Simulation summary

DFT (r2SCAN) gives an O atom (bonded to 1 In and 2 Ga; 3.02 Å from the defect) at an O vacancy (charge +2; the missing O was bonded to 2 In, 1 Ga and 1 Zn; nearest metals Zn at 2.2 Å, In at 2.5 Å, In at 2.6 Å, Ga at 3.0 Å and Ga at 3.3 Å) in reduced-density amorphous InGaZnO₄ (ρ = 5.53 g cm⁻³) (remark: not checked against measurements; a learned potential made the glass; includes a lasting rearrangement of the glass; without the cell's charged background, about 0.2 eV higher per unit of positive charge; with the core hole its sign may differ) an O 1s XPS binding energy shift (initial-state approximation) referenced to the mean of all O sites in the defect-free film of 0.54 eV and an initial-state oxygen 1s core-electron binding energy minus that of the same atom without the defect of 0.06 eV. DFT (r2SCAN) predicts that an O atom (bonded to 4 In; 2.60 Å from the defect) at an O vacancy holding two H (charge +2; as one H on metal and a hydroxyl; the missing O was bonded to 4 In; nearest metals In at 2.0 Å, In at 2.2 Å, In at 2.3 Å, In at 2.5 Å and Ga at 3.5 Å) in amorphous indium gallium zinc oxide with an atomic ratio of In:Ga:Zn = 3:1:2 (remark: not checked against measurements; a learned potential made the glass; includes a lasting rearrangement of the glass; without the cell's charged background, about 0.2 eV higher per unit of positive charge; with the core hole its sign may differ) has an O 1s XPS binding energy shift (initial-state approximation) referenced to the mean of all O sites in the defect-free film of 0.92 eV and an initial-state oxygen 1s core-electron binding energy minus that of the same atom without the defect of 0.34 eV.